clean NiSi(010) (Pnma setting, b the shortest axis), surface Si atom (bonded to 4 Ni and Si, and to Pt of the adsorbate; 0.3 Å above the adsorbate-free surface's top heavy atom) beside reacted Pt(MeCp)Me3 (split into C8H13Pt (on Si) and CH3 (on Si)), coverage 0.89 per nm² by r2SCAN+rVV10 (remark: the thin slab distorts; the surface is metastable, as it has a lower form; other products may be lower) -> shortest bond length Si-Ni 2.32 Å, longest bond length Si-Ni 2.55 Å, bond length Si-Si 2.56 Å, bond length Si-Pt (to the adsorbate) 2.37 Å